monoclinic Na<sub>6</sub>CrFeSi<sub>2</sub>C<sub>2</sub>O<sub>14</sub> (Pm, #6)
functional: r²SCAN
remark: not the ground state
mean distance from Cr to its 6 nearest neighbours: 2.013 Å
mean distance from Fe to its 6 nearest neighbours: 2.061 Å

tetragonal PdCu<sub>2</sub> (I4/mmm, #139), (001) facet, 8.9 Å film
functional: TM
density of states within about 0.2 eV of the Fermi level: 0.340 states/eV per atom

orthorhombic CuZn<sub>3</sub>Ga (Cmcm, #63)
functional: r²SCAN+rVV10
density of states within about 0.2 eV of the Fermi level: 0.188 states/eV per atom

K2AgVCl6 (P-3m1)
functional: SevenNet-0 (machine-learned potential)
bulk modulus: 15 GPa